Simulation summary

According to r²SCAN shifted to the HSE06 gap, Y₆MnSi₂S₁₄ (P3) has a calculated onset above band gap of 0.15 eV, an onset of direct absorption at 10 per μm of 3.78 eV, a direct absorption at 589 nm of 0.00 per μm and an efficiency of an ideal solar cell 0.5 μm thick by direct absorption of 8.1 %.